DFT results

Crystal; Symmetry; Functional; Mean atomic volume [Å^3/atom]
LaYBi2; P4/mmm; PET-OMat-S (machine-learned potential); 34.5